Simulation summary

crystal  symmetry  method  remark  result  experiment
α-K2CO3  -  r2SCAN meta-GGA  -  mass per unit volume 2.36 g/cm^3; energy above the lowest-energy combination of other phases 15 meV per atom; cohesive energy per atom 4.86 eV atom⁻¹  K2CO3 (P21/c): density = 2.43 g/cm³ (298 K)
tetragonal Y5AsS4  I4/m, #87  r2SCAN meta-GGA  -  ΔEf -2.19 eV atom⁻¹  -
rock-salt MgSe  Fm-3m  r2SCAN meta-GGA  -  r2SCAN-BTE phonon thermal conductivity at room temperature, maximised over all directions 10.75 W/m-K  -
monoclinic Dy4MgS7  C2/m, #12  HSE06 hybrid DFT  4f levels left out  calculated minimum direct energy gap 1.99 eV  -
trigonal CoNiCuGe2  P3m1, #156  r2SCAN meta-GGA  -  mass per unit volume 8.31 g/cm^3; energy above the lowest-energy combination of other phases 194 meV per atom; cohesive energy per atom 4.16 eV atom⁻¹; DOS(EF) 0.46 per eV per atom  -
orthorhombic Dy3GaS6  Cmc21, #36  HSE06, without spin-orbit coupling  4f levels left out  calculated photodiode Eg 3.01 eV  -
MnFe5Ge3  P-31m  r2SCAN meta-GGA  -  shear elastic modulus 29 GPa; elastic modulus 80 GPa  -
KNd2NbO6  C2/m  r2SCAN meta-GGA  -  mass per unit volume 5.66 g/cm^3; energy above the lowest-energy combination of other phases -28 meV per atom  -
orthorhombic YUB8  Cmmm, #65  r2SCAN meta-GGA  -  ΔEf -0.60 eV atom⁻¹  -
Zn2GeS4  I-4  r2SCAN+rVV10  -  shear elastic modulus 32 GPa; elastic modulus 80 GPa  -
tetragonal MgGa2SiN4  I-42m, #121  HSE06 hybrid DFT  -  calculated energy band gap 4.18 eV  -
monoclinic Y5Re2O12  C2/m, #12  r2SCAN meta-GGA  -  mass per unit volume 6.74 g/cm^3; energy above the lowest-energy combination of other phases -15 meV per atom; cohesive energy per atom 6.86 eV atom⁻¹  -